DFT results

| crystal | symmetry | case | method | remark | result |
|---|---|---|---|---|---|
| hydrogen interstitial (H_i) in a-In-Ga-Zn-O with In:Ga:Zn = 10:1:1 | - | 177-atom sample no. 3 | DD-PBE0 + transition-state theory with r2SCAN prefactors | a learned potential made the glass; the activation energy is too high, to judge by measurements | log10 of the defect's diffusivity in cm²/s (charge +1, at 100 °C) -18.0; log10 of the defect's diffusivity in cm²/s (charge +1, at 200 °C) -14.4; log10 of the defect's diffusivity in cm²/s (charge +1, at 300 °C) -12.1; log10 of the defect's diffusivity in cm²/s (charge +1, at 400 °C) -10.5 |
| bare Ru(0001) | - | reaction Ru(EtCp)2 → C14H17Ru* + H* (by C-H scission; Ru(EtCp)2 = bis(ethylcyclopentadienyl)ruthenium) at a full inhibitor layer of 2,2,6,6-tetramethyl-3,5-heptanedione (enol) (bound by Hthd → C11H19O2* + ½ H2; 1.9 per nm²), 1.57 nm² cell, gas at 10 Pa | transition-state theory on rev-vdW-DF2//r2SCAN+rVV10 | not checked against measurements; an unconfirmed saddle; assumes that the H is carried off; with estimated vibrations | log10 of the net rate per site in s⁻¹, ignoring competing reactions (150 °C) -13.9; log10 of the net rate per site in s⁻¹, ignoring competing reactions (250 °C) -11.9; log10 of the net rate per site in s⁻¹, ignoring competing reactions (350 °C) -10.2 |
| reaction Ti(N(CH3)2)4* → Ti(CH3NCH2)(N(CH3)2)3* + H* on Si-terminated C54-TiSi2(111) precovered with 8.8 Si per nm² | - | 1.82 nm² cell | harmonic transition-state theory on r2SCAN+rVV10//rev-vdW-DF2 | the same calculation in rev-vdW-DF2 missed its lab check on clean surfaces' barriers; the barrier may be far too high, as the path may not begin at the reactant's lowest pose; the search may have missed a lower arrangement of the layer; may be too fast, as any rise to the separated fragments isn't counted | log10 of the forward rate constant in s⁻¹ (200 °C) 1.0; log10 of the forward rate constant in s⁻¹ (300 °C) 3.3; log10 of the forward rate constant in s⁻¹ (400 °C) 4.9; log10 of the reaction probability per collision from the gas (300 °C) -1.5 |
| gas-phase dissociative ionization e⁻ + SeHEt → SeH + C2H5⁺ + 2 e⁻ | - | - | PBE0-D3(BJ)//ωB97X-D3(BJ) | not checked against measurements | thermochemical threshold energy at 0 K 10.75 eV |
| amorphous InGaZnO4 | - | O atom (bonded to 2 Ga and 1 Zn; 3.32 Å from the defect) at interstitial H (charge +1; as a hydroxyl; nearest metals In at 2.5 Å, Ga at 2.6 Å, Ga at 2.7 Å, Zn at 2.7 Å and In at 3.0 Å) | LAK on r2SCAN geometries | such values missed their lab check; a learned potential made the glass | quadrupole coupling C_Q of ¹⁷O 4.42 MHz |
| non-crystalline Si3N4 with 4.3 surface NH2 and 4.3 surface NH per square nanometer | - | reaction N-H* + MoCl5 → N-MoCl4* + HCl at a full inhibitor layer of 2,2,6,6-tetramethyl-3,5-heptanedione (enol) (bound by Hthd + NH2* → C11H19O2* + NH3; 1.7 per nm²), less one molecule per cell,, 1.16 nm² cell | r2SCAN+rVV10 | an unconfirmed saddle; one patch of a glass that a learned potential made; the reference layer relaxed to a lower form; the slab has a lower form | Bader charge of the reacting H atom at the transition state 0.45 e; Bader charge of the reacting Mo atom at the transition state 2.12 e; Bader charge of the reacting Cl atom at the transition state -0.68 e |
| cleavage of adsorbed TaBr5 into adsorbed TaBr4 and Br on TaSi2(10-12) | - | - | non-spin-polarized r2SCAN+rVV10//rev-vdW-DF2 in VASP | the same calculation in rev-vdW-DF2 missed its lab check; these minima needn't be the lowest | forward barrier from the local minimum just before the transition state 0.016 eV; reverse barrier from the local minimum just after the transition state 0.139 eV |
| polar orthorhombic (Pca21) HfO2 with Sc on 6.25% of the cation sites and F on 3.12% of the anion sites | - | stress-free, one quasi-random Hf30Sc2O62F2 cell | r2SCAN+rVV10 | - | mean Born effective charge of Sc 3.94 e; mean Born effective charge of Hf 5.18 e; mean Born effective charge of O -2.58 e; mean Born effective charge of F -1.54 e |
| freestanding (010)-oriented antipolar Pbca ZrO2 thin film with a thickness of 6 cation layers | - | indexed on a 10.1 × 5.3 × 5.1 Å cell, with 5 H2O taken up on each face per 51 Å² cell | r2SCAN+rVV10 | this method missed its lab check | surface energy (mean of both faces, relative to the crystal and free H2O at 0 K) -0.27 J/m2; energy change from the bare film (per H2O taken up, negative if favorable) -1.437 eV |
| TiO2 rutile with mixed substitutional and interstitial Be doping (1 Ti-site Be and 1 Be_i per 8 f.u.) | - | lowest arrangement found, stress-free, space group P1, the ideal rutile cell's axes a ≤ b | PBEsol on r2SCAN+rVV10 geometries | not checked against measurements; the rutile cell is partly reconstructed | mean Born effective charge of O along a -2.80 e; mean Born effective charge of O along b -2.76 e; mean Born effective charge of O along c -3.25 e |
| a-InGaZnO (In:Ga:Zn = 2:1:1) | - | O atom (bonded to 1 In, 1 Ga and 1 Zn; to 1 In, 2 Ga and 1 Zn without the defect; 1.59 Å from the defect) at interstitial H (charge +1; as a hydroxyl; nearest metals Ga at 2.5 Å, Zn at 2.6 Å, In at 2.7 Å, Zn at 2.8 Å and In at 3.0 Å) | DFT (r2SCAN) | such values missed their lab check; a learned potential made the glass; includes a lasting rearrangement of the glass | quadrupole coupling C_Q of ¹⁷O -3.07 MHz; field-gradient asymmetry η 0.61 |
| clean Si(111)-2×2 with adatoms | - | band of the symmetric Sn-H stretch of SnH3 bonded to Si (one mode per cell) at the reacting site after the step SnH4(g) → SnH3* + H* (at an adatom and the nearest rest atom (bare Si and bare Si)), 1.5 nm² cell | DFT (PBEsol) | not checked against measurements; the product may have lower forms; rough, from few k-points | infrared intensity (per cell, summed over both in-plane directions) 0.3 km/mol |
| isolated Cu atom on defective free-standing ML 1H-NbS2 (one V_S, upper S sublayer) | - | - | rev-vdW-DF2 | the same calculation in r2SCAN+rVV10 missed its lab check | binding energy (at its deepest site, against the free atom, positive if bound) 2.98 eV; energy relative to the free atom (at the transition state for passing through) -0.74 eV; energy relative to bulk Cu (at its deepest site) 0.62 eV; energy relative to bulk Cu (at the transition state for passing through) 2.86 eV; energy relative to an adatom on the pristine sheet (at its deepest site) 0.32 eV; energy relative to an adatom on the pristine sheet (at the transition state for passing through) 2.56 eV |
| Bi_2 cluster on monolayer WSe2 | - | lowest flat-lying form | r2SCAN+rVV10 | - | shortest Bi-Bi distance within the cluster 2.67 Å; shortest distance to a surface Se atom 3.71 Å; net Bader charge on the cluster 0.09 e; net Hirshfeld spin moment on the cluster 0.0 μB; adhesion energy against the free cluster frozen in this shape (positive if bound) 0.40 eV |
| reaction Al(CH3)2Cl* → Al(CH3)Cl* + CH3* on Al-terminated γ-TiAl(110) | - | - | r2SCAN+rVV10//rev-vdW-DF2 | this method puts whole depositions too far uphill; the slab's lower magnetic state isn't used | reaction energy (each species adsorbed separately) 0.09 eV |
| TiO2 (rutile phase, 8-f.u. supercell, 1 Ti replaced with Si) | - | (001) film at 0% biaxial strain, space group C2/m | r2SCAN+rVV10 | not checked against measurements | effective coordination number of Si 5.9; largest displacement of Si from its ideal site 0.00 Å; largest displacement of O from its ideal site 0.16 Å |
| RuAl (CsCl structure) Σ3 (112)[1-10] STGB containing Cu substituted for Ru | - | 4.59 solute atoms per nm² | LAK + Landauer transport | the same calculation in r2SCAN missed its lab check on pure metals' clean boundaries; the solute changed the boundary's structure; may not be converged | specific resistance added to the clean boundary's 0.712 fΩ m²; specific resistance 1.41 fΩ m²; mean electron reflection probability 65.8 %; Landauer conductance per area 0.4669 ×10¹⁵ S/m² |
| OH on S's site in free-standing monolayer 1T-SnS2 | - | - | hybrid DFT (HSE06) | such sites, shapes and spins missed their lab check | net spin moment (charge +1) 0.0 μB; net spin moment (charge -1) 0.0 μB |
| Cd-doped Pbcn HfO2 (3.12 cat.% Cd) with compensating O vacancies on 1.56% of O sites | - | stress-free, one quasi-random Hf31CdO63 cell | HSE06 on r2SCAN+rVV10 geometries | not checked against measurements | highest filled level relative to the polar Pca21 phase's (aligned at the anions) -0.10 eV; lowest empty level relative to the polar Pca21 phase's (aligned at the anions) -0.16 eV |
| beta-Ga2O3 | - | Pd incorporated on the Ga sublattice, in its lowest form at each charge | DFT (r2SCAN) | the supercell may bias an open shell's anisotropy; not checked against measurements | lowest principal value of the elastic dipole (positive if it expands the crystal) (charge -1, Fermi level at the valence band top) 8.7 eV; middle principal value of the elastic dipole (positive if it expands the crystal) (charge -1, Fermi level at the valence band top) 10.4 eV; highest principal value of the elastic dipole (positive if it expands the crystal) (charge -1, Fermi level at the valence band top) 11.9 eV |
| two-atom system of uncharged Cd and Bi in free space | - | lowest electronic state found, relative to the separate atoms | scalar-relativistic MP2 | not checked against measurements | interaction energy (0.9 Å apart) 546.9 eV; interaction energy (1 Å apart) 349.9 eV; interaction energy (1.1 Å apart) 225.7 eV |
| L12 Al3Zr | Pm-3m | r2SCAN structure | DFT (r2SCAN) | - | product ρλ of resistivity and mean free path (constant mean free path) 9.72 ×10⁻¹⁶ Ω m² |
| Ti-site-substituted BaTiO3 in the perovskite structure (6 Sn per 8 f.u.) | - | one quasi-random cell, stress-free, space group P4mm, pseudocubic axes a ≤ b ≤ c | PBEsol on r2SCAN+rVV10 geometries | not checked against measurements | mean Born effective charge of Ba along a 2.77 e; mean Born effective charge of Ba along b 2.77 e; mean Born effective charge of Ba along c 2.80 e; mean Born effective charge of Sn along a 4.64 e; mean Born effective charge of Sn along b 4.64 e; mean Born effective charge of Sn along c 4.48 e |
| iron volume diffusion in crystalline fcc copper | - | - | DFT (PBEsol) | the same calculation in r2SCAN missed its lab check | energy of the substitutional Fe above the most stable state of Fe there 0.00 eV; energy of the pair of substitutional Fe and a vacancy on Cu sites above the most stable state of Fe there 1.24 eV |
| amorphous Al2O3 surface with an OH density of 7.2 nm⁻² | - | reaction butanal → C4H7O* + H* (as an enolate), 1.11 nm² cell, gas at 10 Pa | transition-state theory on rev-vdW-DF2//r2SCAN+rVV10 | this method missed its lab check on sticking probabilities; a by-product's leaving isn't counted; includes a surface proton's move; one patch of a glass that a learned potential made; the product can fall back, so it assumes a further step that takes 1 s; the slab has a lower form; with estimated vibrations | log10 of the net rate per site in s⁻¹, ignoring competing reactions (150 °C) -14.2; log10 of the net rate per site in s⁻¹, ignoring competing reactions (250 °C) -14.3; log10 of the net rate per site in s⁻¹, ignoring competing reactions (350 °C) -14.4; log10 of the net rate per site in s⁻¹, ignoring competing reactions (450 °C) -14.5 |
| surface reaction Ti(NH2)Br4_ads → Ti(NH)Br4_ads + H_ads on TiN(100), N/Ti termination | - | - | RPBE//rev-vdW-DF2 | this method puts whole depositions too far uphill | reaction energy (each species adsorbed separately) 0.74 eV |
| Al(110) slab, initially bare, with F surface coverage of 8.9 atoms per square nanometre | - | 0.90 nm² cell | r2SCAN+rVV10 | a rebuilt layer, which a real surface needn't reach | mean Bader charge before the modification (surface Al bonded to 1 F of the added atoms) -0.07 e; mean Bader charge after the modification (surface Al bonded to 1 F of the added atoms) 0.39 e; mean length of the intact back bonds to Al before the modification (surface Al bonded to 1 F of the added atoms) 2.787 Å; mean length of the intact back bonds to Al after the modification (surface Al bonded to 1 F of the added atoms) 2.789 Å |
| an NbOI2-type monolayer of NbOBr2 | - | at +2% biaxial strain, relaxed from a polar start | DFT (PBEsol) | not checked against measurements | lattice constant along the metal-oxygen chain axis 3.941 Å; lattice constant along the halogen-bridged axis 7.105 Å; thickness between its outer atomic planes 4.13 Å; metal dimerization (long minus short metal-metal distance across the halogen bridges) 1.013 Å; in-plane 2D polarization 181 pC/m; effective charge of a metal atom over its polar displacement 9.4 e |
| gas-phase dissociation Ga(allyl)Me⁺ → Ga(allyl)⁺ + CH3 | - | - | ωB97M-V//ωB97X-D3(BJ) | not checked against measurements | dissociation energy at 0 K 2.52 eV |
| aqueous oxidation of the Si-C bond of Si(OH)3-CH2SiH3 (a cluster model of SiC or SiCO) by H2SO5 | - | 3 further explicit waters, etchant at 1 mol/L, its parts already together, multistep oxidation | ωB97M-V/C-PCM//B3LYP-D4 | this method missed its lab check; probably too high, as this functional overestimates saddles with a long O-O bond | Gibbs energy of the second transition state relative to the separated reactants (C-O forms, Si-C breaks, O-O breaks and H transfer, 25 °C) 147.9 kJ/mol |
| P21/c-phase HfO2 doped with tin (3.12% of cations) and containing uncompensated oxygen vacancies (3.12% of oxygen sites) | - | stress-free, one quasi-random Hf31SnO62 cell | DFT (r2SCAN) | not checked against measurements | mean static permittivity (at fixed strain) 18.0; mean optical permittivity 4.76; lowest principal static permittivity (at fixed strain) 15.1; middle principal static permittivity (at fixed strain) 18.8; highest principal static permittivity (at fixed strain) 20.1 |
| amorphous indium zinc oxide with an atomic In:Zn ratio of 1:1 | - | Zn atom (bonded to 4 O; to 5 O without the defect; 2.45 Å from the defect) at an O vacancy holding one H (charge -1; as H on metal; the missing O was bonded to 1 In and 3 Zn; nearest metals Zn at 1.8 Å, Zn at 2.1 Å, In at 2.2 Å, Zn at 2.4 Å and Zn at 3.3 Å) | DFT (r2SCAN) | such values missed their lab check; a learned potential made the glass; it may ionize in a larger cell; metals trap two of the electrons, and in HSE06 such forms are almost never as stable as charge +1 | quadrupole coupling C_Q of ⁶⁷Zn 24.4 MHz; field-gradient asymmetry η 0.41 |